Computed values

Crystal, Symmetry, System, Functional, Volume [Å³ per atom]
FrRbAg2Te2, "P-3m1, no. 164", at 4.5 GPa, HISS, 31.9